Calculations on La₂SiN₃ [Cmce] with HSE06 yield a computed band gap of 0.00 eV.
With HSE06, we obtain for AcNiOsO6 [P312] a computed band gap of 1.29 eV.
With HSE06, we obtain for the cesium gold oxide CsAuO [I4/mmm] a computed band gap of 2.47 eV.
Calculations on Cd₃(BO₃)(PO₄) [Pna2₁] with r2SCAN yield a computed band gap of 2.77 eV.
Calculations on RbSeH [P2₁/m] with HSE06 yield a computed band gap of 3.69 eV.
With HSE06, we obtain for the Li-Ta-Co-Ga compound LiTaCoGa [F-43m] a computed band gap of 1.57 eV.
Calculations on SrCaMnGaO₅ [C2] with HSE06 yield a computed band gap of 2.76 eV.
Calculations on PbCeTeO6 [P-31c] with HSE06 yield a computed band gap of 2.83 eV.